Simulation summary

When a (001) slab of bismuth gallium telluride BiGa3Te2 in I4/mmm is calculated with RPBE, the γ_surf is 0.13 J/m^2.
We ran r2SCAN meta-GGA on ZrAu2 in I4/mmm (remark: the magnetic order is undecided) and found that its magnetic moment is 0.00 μ_B/atom.
When Pb2IrO6 in Pbcn is calculated with r2SCAN meta-GGA, the magnetic moment is 0.00 μ_B/atom.
When zinc dissolved at low concentration in nickel silicide NiSi in Pmmn is calculated with r2SCAN meta-GGA, the ΔH_sol(Zn) is -0.05 eV, the Zn solution enthalpy at saturation is 0.24 eV and the V(cell with one Zn solute) − V(pristine cell) is 1.2 Å3.
We ran r2SCAN+D4 on Sb3Te4 in R-3m and found that its density is 6.45 g cm⁻³, its energy above the convex hull of competing phases is 67 meV/atom and its N(E_F) is 0.51 per eV per atom.
When a neutral O vacancy in BiMnO(AsO4) in P-1 is calculated with r2SCAN meta-GGA, the change in net magnetic moment per vacancy is 0.00 μB.
When BaCu2Ga3 in Cmcm is calculated with r2SCAN meta-GGA, the atomic volume is 18.6 Å³ per atom.
When the barium titanium tin selenide Ba16Ti7SnSe32 in Cm (non-spin-polarized) is calculated with HSEsol, the heat of formation is -1.86 eV per atom.
When GeHfSe in P4/nmm is calculated with r2SCAN meta-GGA, the G is 78 GPa and the Young's modulus is 191 GPa.
When AsBrCdHg in Pmma is calculated with r2SCAN+rVV10, the G is 9 GPa and the Young's modulus is 25 GPa.
We ran r2SCAN+rVV10 on Sc4Ir7Ga6 in Im-3m and found that its G is 80 GPa and its Young's modulus is 210 GPa.
When ZrGe2 in Cmcm is calculated with r2SCAN+rVV10, the density is 7.24 g cm⁻³, the energy above the convex hull of competing phases is -61 meV/atom, the cohesive energy is 5.36 eV per atom and the N(E_F) is 0.26 per eV per atom.